DFT results

crystal & symmetry & case & functional & remark & result \\
\hline
WMoSSe3 & - & point defect Nb(W) in a sheet, 1/6 substitution & r2SCAN+rVV10 & doubtful & work function 5.87 eV \\
cubic Rh7Co & Fm-3m & point defect Ag(Rh) (next to 12 Rh), 1/28 substitution & PBEsol+DMFT & not the ground state & largest paramagnetic-state d-shell local moment at long times 1.278 μ_B; instantaneous d-shell moment (maximum over sites) 1.851 μ_B \\
orthorhombic Pt8CuAg3Ga4 & Immm & - & SG4 & - & DOS within ~0.4 eV of E_F 0.274 states/eV per atom \\
PbAl2TiO6 & C2/c & neutral Ti vacancy, 40-atom cell & HSE & - & avg. 1NN radial relaxation around the defect (+ outward, − inward) 0.456 Å; max. displacement of host atoms 1.111 Å \\